Task: estimate the DFT (r2SCAN) result for Hf₂ScC₃ [I4/mmm].
Answer: formation energy -0.84 eV atom⁻¹

Task: estimate the DFT (r2SCAN) result for MoW₂Se₆ [P6̄2m].
Answer: formation energy -0.65 eV atom⁻¹

Task: estimate the r²SCAN+rVV10 result for SrSn3Se4 [R3m].
Answer: formation energy -0.92 eV atom⁻¹

Task: estimate the DFT (r2SCAN) result for MnMg₂AsN [P4/mmm].
Answer: formation energy -0.73 eV atom⁻¹